CuIn2Bi in R3m | DFT (PBEsol) | average volume per atom: 23.9 A^3/atom
Pd-Au-Ag compound PdAu4Ag3 in I4/mmm | r2SCAN meta-GGA | average volume per atom: 17.0 A^3/atom
AgHF2 in P63/mmc, biaxially strained by +2.4% in the (0001) plane | MACE-MPA-0 (machine-learned potential) | average volume per atom: 15.5 A^3/atom
ordered Mg0.375Cd0.25Zn0.375O in Cm | PET-OMat-S (machine-learned potential) | average volume per atom: 13.4 A^3/atom
cesium europium telluride CsEuTe2 in P63/mmc, uniaxial [0001] strain of +1.2% | r2SCAN meta-GGA | average volume per atom: 42.8 A^3/atom
HgZn2Cd2STe4 in P1, P1 order with 50% unlike pairs | PET-OMat-S (machine-learned potential) | average volume per atom: 31.3 A^3/atom
Mg-Pd compound MgPd3 in P63/mmc | DFT (PBEsol) | average volume per atom: 15.0 A^3/atom
RhIn3 in Pnma, at 4 GPa | DFT (PBEsol) | average volume per atom: 19.6 A^3/atom